First-principles data

compound, symmetry, system, theory, remark, formation energy [eV per atom]
trigonal Hg3SeTe5Zn3, No. 156, -, revPBE, -, -0.3
trigonal Se3TaTeZr, No. 156, -, MS2, doubtful: it includes the strain energy of another functional's geometry, -0.9
orthorhombic Al2Ga4P3Sb3, No. 25, -, DFT-LDA, -, -0.2
rhombohedral Mg4O7Zn3, No. 166, -, GGA-PBEsol, -, -2.2
cubic Lu2S4Zn, No. 227, -, PET-OMAD-S (machine-learned potential), -, -1.6
monoclinic ordered AlP0.375As0.625, No. 8, ordered Cm structure with 46% unlike-atom pairs, GGA-PBE, -, -0.5
cubic AgLi3, No. 225, -, PET-MAD-S 1.6 (machine-learned potential), -, -0.1
monoclinic ordered PtRuGe0.5Si1.5, No. 6, -, GGA-PBE, -, -0.6
trigonal ordered ZnS0.625Se0.375, No. 156, -, GGA-PBEsol, -, -0.7
cubic BePPr3S4, No. 215, -, GGA-PBEsol, -, -1.5
CsLuS2O8, C2/m, -, GGA-PBE, -, -2.1
orthorhombic Co10LaNd, No. 47, -, GGA-PBE, -, 0.0
Cl8Li6Mg Suzuki phase, -, -, GGA-PBE, -, -1.9
tetragonal NbO6Sr2Ti, No. 123, -, GGA-PBEsol, -, -3.1
orthorhombic BaO6PbSnTi, No. 39, -, LAK, doubtful: it includes the strain energy of another functional's geometry, -2.6
tetragonal Gd2Ir2O5S2, No. 139, -, PBE+U, -, -1.8